First-principles data

Sb$_2$Se$_5$ (space group P2$_1$/c, no. 14) by r2SCAN (remark: doubtful) → CBM effective mass 1.37 mₑ
MgSiTe3, sheet by PBEsol+SOC (remark: doubtful) → E$_{vac}$ − E$_F$ 5.5 eV
TiPt3Al2 (space group P-3m1) by PBEsol → mass per unit volume 12.83 g/cm³, nearest-neighbor distance averaged over all atoms 2.588 angstrom, lattice parameter along the a axis 4.294 angstrom, c-axis lattice parameter 5.567 angstrom, avg. 1NN shell distance (Pt site) 2.882 angstrom
AlGaAsSb (space group P3m1, no. 156), ε$_{biax}$ = -0.8% in the (0001) plane by PBE → lowest optical phonon frequency at Γ (imaginary shown as negative) 49.71 cm-1
NiCuZn$_4$ intermetallic (space group P6/mmm, no. 191) by PBE → volume 13 Å³/atom
wurtzite AlSb, ε$_{biax}$ = +1.5% in the (0001) plane by GW (G₀W₀@PBE) → theoretical E$_g$ 1.4 eV [lab value: unstrained AlSb (sphalerite, F-43m): band gap = 1.6 eV (298 K)]
scandium indium nitride ScInN$_2$ (space group R-3m, no. 166) by PBE → stiffness matrix element C13 88.16 GPa, stiffness matrix element C33 339.4 GPa, stiffness matrix element C44 76.32 GPa
TiN (space group Fm-3m), on the lattice of HfN by AM05 → density of electronic states g(E) within roughly 0.2 eV on either side of the Fermi level 0.524 states/eV per atom, mean Fermi speed 5.988 10⁵ m/s
willemite-II Si$_3$N$_4$ by MACE-MPA-0 (machine-learned potential) → E$_f$ -1.0 eV per atom [lab value: Si3N4 (phase not stated): formation enthalpy = -787.8 kJ/mol (298.15 K)]
In$_2$Zn$_3$Si$_3$N$_8$ (space group Pm, no. 6) by PET-OMAD-S (machine-learned potential) → modulus of rigidity (Hill average) 81.43 GPa, modulus of elasticity (Hill average) 210.1 GPa
HoFe2Sn2 (space group I4/mmm), on the lattice of HoRu2Sn2 by r2SCAN → net spin moment 1.8 μB per atom
CuLaOS (space group P4/nmm, no. 129), ε$_{biax}$ = +1% in the (110) plane by PW91 → m$_h$* (harmonic average over directions) 0.847 mₑ